Task: estimate the optB88-vdW//rev-vdW-DF2 result for CH₃NCH* dissociation to CH₃NC* + H* on the RuAl(110) surface exposing both Al and Ru (remark: not checked against measurements).
Answer: Δ_rE for separately adsorbed species 0.00 eV

Q: What does RPBE//rev-vdW-DF2 give for the step in which adsorbed cyclo[CH₂CH₂CH₂CH₂CH] gives up H to the Mo/Si-terminated MoSi₂(110) surface of tetragonal MoSi₂, leaving cyclo[CH₂CH₂CH₂CHCH]* (remark: not checked against measurements)?
A: The Δ_rE for separately adsorbed species is 0.33 eV.

Task: estimate the optB88-vdW//rev-vdW-DF2 result for the reaction Mo(PhEt)2* → Mo(PhEt)* + PhEt* on Mo(111) (PhEt: ethylbenzene) (remark: this method puts whole depositions too far uphill; an adsorbate's ring lies on the surface, and has nearly left its metal).
Answer: Δ_rE for separately adsorbed species -2.97 eV

Task: estimate the r2SCAN+rVV10//rev-vdW-DF2 result for Rh(PF₃)(ads) → Rh(ads) + PF₃(ads) on RhAl(110), mixed Al/Rh termination, Al(CH₃) precoverage 4.0 nm⁻² (1.01 nm² cell) (remark: this method puts whole depositions too far uphill).
Answer: Δ_rE for separately adsorbed species -0.30 eV